Within r2SCAN0, Cu$_{2}$CdSiTe$_{4}$ (Ama2) is found to have a calculated smallest direct gap of 2.070 eV.

Within DFT (r2SCAN), Zn$_{4}$Si$_{3}$GeO$_{12}$ (P$\bar{1}$) (5 GPa) is found to have a calculated smallest direct gap of 4.243 eV.

Cd3Mg3S4Se2 (C2/m) was studied in LAK, where its calculated smallest direct gap equals 1.875 eV.

Within hybrid DFT (HSE06), KNaNb$_{2}$S$_{6}$ (Cm) is found to have a calculated smallest direct gap of 0.362 eV.

Within HSE06+D3, AsS (C2/c) is found to have a calculated smallest direct gap of 2.739 eV.

Pb$_{2}$ZrTiO$_{6}$ (P4/mmm) was studied in mBJ, where its calculated smallest direct gap equals 2.412 eV.

Within hybrid DFT (HSE06), Cu$_{2}$B$_{2}$S$_{3}$Se (Pc) (uniaxial [100] strain of -1.5%) is found to have a calculated smallest direct gap of 2.494 eV and a median energy of the optical transitions of 6.671 eV.

Within evGW0@r2SCAN, BaSrSnO$_{4}$ (Cmc2$_{1}$) is found to have a calculated smallest direct gap of 5.016 eV.

Within DFT (PBEsol), Rb$_{2}$O$_{8}$IBr (I$\bar{4}$m2) (7.5 GPa) is found to have a calculated smallest direct gap of 2.277 eV.

Within DFT (r2SCAN), RbZnAuTe2 (Cmme) (+2.4% biaxial strain in the (010) plane, other dimensions held) is found to have a calculated smallest direct gap of 2.108 eV.

ZnGa$_{2}$S$_{2}$TeSe (P1) (uniaxial [001] strain of +0.8%) was studied in PBEsol+D3(BJ), where its calculated smallest direct gap equals 1.448 eV.

C$_{20}$H$_{14}$S$_{2}$ (P2$_{1}$/c) was studied in HSE06+D3, where its calculated smallest direct gap equals 1.867 eV.